formula & system & method & remark & ¹³⁹La isotropic hyperfine coupling constant [MHz] & b(¹³⁹La) (A∥ = a$_{iso}$ + 2b) [MHz] \\
\hline
hexagonal lanthanum oxide & Ge$_{La}$-O$_{i}$ associate, charge 0, spin 1/2, about C1 symmetry, nucleus: La with 8 O at 2.39 to 2.82 Å, 2.82 Å from the atom with the most spin, mean of 2 alike & HSE06 & this charge is never the stable one; the isotropic part lacks core polarization & -19.1 & -1.48 \\